Computed values

| compound | system | functional | calculated largest eigenvalue gap in the neighborhood of the Fermi level [eV] | calculated energy of the lowest unoccupied state relative to the highest occupied state [eV] | measured |
|---|---|---|---|---|---|
| chalcopyrite MgSiP2 | Sb_{Si}, site fraction 1/16 | HSE06 | 1.896 | 0.000 | undoped MgSiP2 (chalcopyrite, I-42d): band gap 2.03 eV |